ZnO2 (Pa-3); DFT (r2SCAN); maximum polar-mode LO frequency ωLO: 457 cm⁻¹
BiSr₂Ba₂SbO (No. 107); r²SCAN and r²SCAN+rVV10; maximum polar-mode LO frequency ωLO: 293 cm⁻¹
Ag₂Ba₂SeSF₂ (No. 99); DFT (r2SCAN); maximum polar-mode LO frequency ωLO: 345 cm⁻¹
ordered InGa₀.₅Al₀.₅S₃ (No. 15); DFT (r2SCAN); maximum polar-mode LO frequency ωLO: 500 cm⁻¹
Na2Cd(SO4)2 (C2/c); DFT (r2SCAN); maximum polar-mode LO frequency ωLO: 1215 cm⁻¹
stannous oxide (SnO) (No. 19); DFT (r2SCAN); maximum polar-mode LO frequency ωLO: 612 cm⁻¹
thallous iodate (TlIO₃) (No. 160); DFT (r2SCAN); maximum polar-mode LO frequency ωLO: 787 cm⁻¹
ScAs₃O₉ (No. 9); DFT (r2SCAN); maximum polar-mode LO frequency ωLO: 1026 cm⁻¹
SnCoF₆ (No. 148); PBEsol+U; maximum polar-mode LO frequency ωLO: 612 cm⁻¹
TiFe₃Bi₃SrO₁₂ (No. 146); r²SCAN+U and HSE06; maximum polar-mode LO frequency ωLO: 766 cm⁻¹
low-temperature argyrodite Cu₈GeS₆; DFT (r2SCAN); maximum polar-mode LO frequency ωLO: 460 cm⁻¹
AuCaBaSb (No. 216); r²SCAN and r²SCAN+rVV10; maximum polar-mode LO frequency ωLO: 157 cm⁻¹
YCoTeO6 (P-31c); r²SCAN+U; maximum polar-mode LO frequency ωLO: 747 cm⁻¹
Ag2CuZnF6 (P21/c); r²SCAN and HSE06; maximum polar-mode LO frequency ωLO: 531 cm⁻¹
TaLaCa₂N₄ (No. 31); DFT (r2SCAN); maximum polar-mode LO frequency ωLO: 799 cm⁻¹
scandium dioxide (ScO₂) (No. 12); DFT (r2SCAN); maximum polar-mode LO frequency ωLO: 672 cm⁻¹